Measurements on ZnTe (zincblende, F-43m) find an electron affinity of 3.53 eV.
Task: estimate the LDA result for a sheet of ZnTe (R-3m) (3 layers).
Answer: electron affinity 3.87 eV

Q: What does optB86b-vdW give for the (100) CaBiO₂I surface (I4mm) (film thickness 8.0 Å)?
A: The electron affinity is 3.18 eV.